Calculated properties

At the r²SCAN level, the (110) facet of Pt$_4$Rh$_4$V [I4/mmm, tetragonal] (d$_{slab}$ = 5.8 Å) shows a D(E) averaged from about 0.2 eV below to about 0.2 eV above E$_F$ of 1.174 states/eV per atom.
At the r2SCAN+D3(BJ)-ATM level, the (001) facet of CaCdPd [Pnma, orthorhombic] (d$_{slab}$ = 8.4 Å) (remark: doubtful) shows a D(E) averaged from about 0.2 eV below to about 0.2 eV above E$_F$ of 0.514 states/eV per atom.